r²SCAN+D3(BJ)-ATM gives magnesium iridium palladium germanide (Mg$_{4}$IrPdGe$_{2}$) [P$\bar{6}$m2, #187] a formation energy of -0.50 eV per atom.

GGA-PBEsol predicts that the Ta-Rh-Al compound TaRh$_{2}$Al [I4/mmm, #139] has a formation energy of -0.75 eV per atom.

vdW-DF-C09 gives the Zr-Ti-Cu-Ag compound Zr$_{4}$Ti$_{4}$CuAg$_{3}$ [Cm, #8] (remark: doubtful: it includes the strain energy of another functional's geometry) a formation energy of -0.07 eV per atom.

LAK gives ordered HgS$_{0.25}$Se$_{0.75}$ [Amm2, #38] (remark: doubtful: it includes the strain energy of another functional's geometry) a formation energy of -0.05 eV per atom.

r²SCAN+D3(BJ) predicts that Ba$_{6}$RuOsN$_{6}$O [R3, #146] (remark: doubtful: the cell isn't fully relaxed) has a formation energy of -1.00 eV per atom.

GGA-PBEsol gives LiBa$_{3}$SrB$_{3}$N$_{6}$ [R$\bar{3}$m, #166] a formation energy of -1.10 eV per atom.

LDA gives the Mo-Rh-Pt compound MoRhPt [I4mm, #107] (remark: doubtful: it includes the strain energy of another functional's geometry) a formation energy of -0.27 eV per atom.

GGA-PBEsol gives hafnium gallium nitride (Hf$_{10}$Ga$_{6}$N) [P$\bar{3}$1m, #162] a formation energy of -0.70 eV per atom.